Computed values

Compound; Space group; Functional; Result
Ca6Zn2O; P2_1/c, monoclinic; r²SCAN; enthalpy of formation -0.77 eV atom⁻¹
Ba3Pd2Cu; Pnma, orthorhombic; r2SCAN+rVV10; "crystallographic density D_x 6.26 g/cm3; energy relative to competing phases 27 meV per atom; cohesive energy 3.66 eV atom⁻¹; electronic density of states at the Fermi level N(E_F) 0.66 per eV per atom"